We ran DFT-PBE on the chalcopyrite lithium indium telluride(110) surface in I-42d (11.5 Å slab) and found that its surface energy σ is 0.28 J m-2.
When the indium phosphide(110) surface (8.4 Å slab) is calculated with revTPSS (remark: doubtful: it includes the strain energy of another functional's geometry), the surface energy σ is 0.57 J m-2. As measured, the (110) surface of InP (F-43m) has a surface energy of 0.86 J/m² ((110) face, fracture surface energy).
We ran DFT-r2SCAN on the HfPtSi(110) surface in Pnma (8.3 Å slab) (remark: doubtful: it includes the strain energy of another functional's geometry) and found that its surface energy σ is 2.29 J m-2.
When the hexagonal close-packed zinc(0001) surface (9.8 Å slab) is calculated with PBE+D3(BJ), the surface energy σ is 0.78 J m-2. In the lab, the (0001) surface of Zn (P63/mmc) shows a surface energy of 0.575 J/m² (hcp, single crystal, (0001) face, cleavage).
We ran vdW-DF on the AgAl2Cu(11-20) surface in R3m (4.3 Å slab) (remark: doubtful: it includes the strain energy of another functional's geometry) and found that its surface energy σ is 0.97 J m-2.
When the (100) surface of Fe2CoNi in Imm2 (7.4 Å film) is calculated with PET-OMat-S (machine-learned potential), the surface energy σ is 2.32 J m-2.
We ran SevenNet-0 (machine-learned potential) on the In3Ni2(0001) surface in P-3m1 (15.8 Å slab) and found that its surface energy σ is 0.61 J m-2.
We ran DFT-PBEsol on the (100) surface of AgCu2Sn in Pmn21 (6.7 Å film) and found that its surface energy σ is 0.96 J m-2.
We ran PBEsol+D3(BJ) on the (111) surface of Au in Fm-3m (7.1 Å film) (remark: doubtful: it includes the strain energy of another functional's geometry) and found that its surface energy σ is 1.76 J m-2. When Au (Fm-3m) is measured, the mean surface energy is 1.35 J/m².
When the MnP-type nickel germanide(010) surface (3.4 Å slab) is calculated with DFT (LDA), the surface energy σ is 1.60 J m-2.
We ran PET-OMat-S (machine-learned potential) on the orthorhombic zinc monoarsenide(001) surface (11.5 Å slab) and found that its surface energy σ is 0.39 J m-2.
When the Fe2Ni(10-10) surface in P-3m1 (10.1 Å slab) is calculated with DFT (LDA), the surface energy σ is 2.84 J m-2.
We ran DFT-PBE on the (100) surface of rutile WO2 in P42/mnm (5.0 Å film) and found that its surface energy σ is 1.68 J m-2.
When the IrNiSi2(100) surface in Pmn2_1 (7.0 Å slab) is calculated with DFT-PBE, the surface energy σ is 1.98 J m-2.
When the Al2NP(11-20) surface in P3m1 (8.7 Å slab) is calculated with PBEsol+D3 (remark: doubtful: it includes the strain energy of another functional's geometry), the surface energy σ is 0.68 J m-2.
We ran revPBE+D3(BJ) on the AlGa3N4(11-20) surface in P3m1 (8.0 Å slab) (remark: doubtful: it includes the strain energy of another functional's geometry) and found that its surface energy σ is 2.39 J m-2.
We ran PET-OMat-S (machine-learned potential) on the InN2Sc(10-10) surface in R-3m (5.6 Å slab) and found that its surface energy σ is 2.22 J m-2.
When the tellurium(0001) surface in P3_121 (10.0 Å slab) is calculated with PET-OMat-S+D3(BJ) (machine-learned potential), the surface energy σ is 0.55 J m-2.
We ran PET-OMat-S (machine-learned potential) on the (11-20) surface of MnFeTe2 in P-3m1 (4.1 Å film) and found that its surface energy σ is 0.19 J m-2.
When the (010) surface of Ta3B4 in Immm (4.9 Å film) is calculated with DFT-PBEsol, the surface energy σ is 4.10 J m-2.
When the (010) surface of CoFe in Cmmm (15.9 Å film) is calculated with PET-OMat-S (machine-learned potential), the surface energy σ is 2.30 J m-2.
When the (001) surface of karrooite (MgTi2O5) in Cmcm (5.1 Å film) is calculated with PET-OMAD-S (machine-learned potential), the surface energy σ is 1.35 J m-2.
We ran DFT-PBEsol on the Ag2As2Ba(100) surface in I4/mmm (4.5 Å slab) and found that its surface energy σ is 0.75 J m-2.
We ran MACE-MPA-0 (machine-learned potential) on the hexagonal gadolinium chloride(0001) surface (4.1 Å slab) and found that its surface energy σ is 0.00 J m-2.
We ran SevenNet-l3i5 (machine-learned potential) on the (11-20) surface of InAlCTe in R3m (7.2 Å film) and found that its surface energy σ is 0.51 J m-2.
We ran DFT (LDA) on the B19 PtTi(100) surface in Pmma (11.4 Å slab) (remark: doubtful: it includes the strain energy of another functional's geometry) and found that its surface energy σ is 2.23 J m-2.
When the (001) surface of Ru2Pt in Immm (12.4 Å film) is calculated with r2SCAN+D3(BJ)-ATM (remark: doubtful: it includes the strain energy of another functional's geometry), the surface energy σ is 3.63 J m-2.
When the (100) surface of WMo2 in Fmmm (6.3 Å film) is calculated with DFT-PBEsol, the surface energy σ is 3.79 J m-2.
We ran DFT-PBE on the cubic cadmium fluoride(111) surface (15.8 Å slab) and found that its surface energy σ is 0.32 J m-2.
We ran DFT (LDA) on the N2TiZr(010) surface in C2/m (14.0 Å slab) (remark: doubtful: it includes the strain energy of another functional's geometry) and found that its surface energy σ is 2.97 J m-2.
When the AsIn2Sb(11-20) surface in P3m1 (6.7 Å slab) is calculated with RPBE (remark: doubtful: it includes the strain energy of another functional's geometry), the surface energy σ is 0.24 J m-2.
We ran DFT-PBE on the (001) surface of CaC2 in Cmcm (4.8 Å film) and found that its surface energy σ is 1.41 J m-2.